Calculated properties

Crystal & System & Method & Remark & C-H bond distance [Å] & C-Si bond distance [Å] & Vertical distance above the highest heavy atom of the adsorbate-free surface [Å] \\
\hline
hydroxylated α-Al2O3(0001), with 15.3 bridging OH per nm² & C atom (in C2H6Si; bonded to 3 H and Si; one of 2 alike) of the adsorbed product of the step O-H* + O-SiMe2(NMe2)* → (O)2SiMe2* + HNMe2 (earlier: SiMe2(NMe2)2 binds at O-H and loses NMe2 as HNMe2), coverage 0.73 per nm² & r2SCAN+rVV10 & the product may have lower forms & 1.09 & 1.88 & 2.5 \\